DFT results

r2SCAN with spin–orbit coupling run on GdInTe₂ (R3̄m) finished: magnetic anisotropy constant = 0.050 MJ/m³, magnetic anisotropy energy = 0.042 meV per magnetic atom
r²SCAN run on diamond cubic Si (Fd-3m), Bi on Si's site next to Pt on Si's site finished: transition level above valence band (0/-1) = 0.66 eV
r²SCAN run on LaZnAl₃ (I4̄m2) finished: elastic constant (C12) = 33.0 GPa, elastic constant (C44) = 30.9 GPa
r²SCAN run on BaOsO₅ (Imm2) finished: quadrupole coupling size (Os) = 1161 MHz, highest NQR line (Os) = 581 MHz
r²SCAN run on Ni₃AuBi₈ (R3̄) finished: quadrupole coupling size (Au) = 105 MHz, highest NQR line (Au) = 52.4 MHz
r2SCAN+U run on MgV₄O₁₀ (Amm2) finished: rms displacement along one axis at 298 K (Mg) = 0.100 Å, rms displacement along one axis at 298 K (V) = 0.087 Å, rms displacement along one axis at 298 K (O) = 0.118 Å
DD-RSH-CAM run on ScSbSe₃ (R3m), selenium vacancy defect, site 3a at 0 0 0.82 (remark: further charges may be stable) finished: transition level above valence band (+2/-2) = 0.10 eV, transition level below conduction band (+2/-2) = 1.17 eV
r2SCAN+U run on kieserite-type MnSeO₄·H₂O, at 300 K finished: lattice thermal conductivity (a) = 2.9 W/(m K), lattice thermal conductivity (b) = 2.4 W/(m K), lattice thermal conductivity (c) = 2.6 W/(m K)
r²SCAN run on SrCa4Zn (P4/mmm) finished: states at Fermi level = 0.64 per eV per atom, unenhanced Sommerfeld coefficient = 9.00 mJ/(mol K²)
r2SCAN with spin–orbit coupling run on Co2NiPt3 (Cmmm) finished: magnetic anisotropy constant = 1.94 MJ/m³, magnetic anisotropy energy = 0.32 meV per magnetic atom, magnetic anisotropy field = 5.3 T, magnetic hardness parameter = 1.71, bound on the energy product = 165 kJ/m³
r2SCAN+rVV10 with HSE06 band edges run on Ca₂Si (011) [Pnma] with a GeTe (112̄0) [R3m] overlayer (remark: this method missed its lab check) finished: valence offset (film less substrate) = 0.25 eV, conduction offset (film less substrate) = 0.18 eV
r2SCAN with spin–orbit coupling run on GaGeSe (R3̄m) (remark: The undoped crystal's own electrons and holes change the coefficient by 10 μV/K or more up to 10¹⁸ per cm³ at 900 K, and the second set's often at heavier doping and lower temperature too. Those values hang on the gap, and on giving electrons and holes the same relaxation time. r2SCAN usually makes a gap too narrow. HSE06 gives these bands a gap of 0.98 eV) finished: undoped Seebeck coefficient (a, 300 K) = -740 μV/K